First-principles data

With N12, we obtain for a (100)-oriented surface of Al₄RhY₂Ge₂ (space group I4/mmm, tetragonal) (6.2 Å thick) a work function Φ of 3.8 eV.

Calculations on a film with its surfaces parallel to the (110) planes of Zn₂CaSr₃ (around 8 Å in thickness) with HSE06 yield a work function Φ of 2.7 eV.

Calculations on the (110) surface of RhNiCuZn (space group F-43m) (8.2 Å film) with PBEsol yield a work function Φ of 4.9 eV.

Calculations on a (001)-oriented surface of Ni₄Pt₃Co₂ (space group C2/m, monoclinic) (11.1 Å thick) with r2SCAN+rVV10 yield a work function Φ of 5.0 eV.

Calculations on a (001)-oriented surface of Sn₆Ru₄Y (space group I4̄2m, tetragonal) (14.7 Å thick) with r2SCAN yield a work function Φ of 4.7 eV.

Calculations on the (101) surface of YHf2Rh3 (space group P4/mmm) (9.2 Å film) with r2SCAN+SOC yield a work function Φ of 3.6 eV.

With r2SCAN, we obtain for the (0001) surface of V4Mo3 (space group R-3m) (6.2 Å film) a work function Φ of 3.8 eV.

Calculations on a (110)-oriented surface of Heusler GaMnCo₂ (6.0 Å thick) with rSCAN yield a work function Φ of 4.8 eV.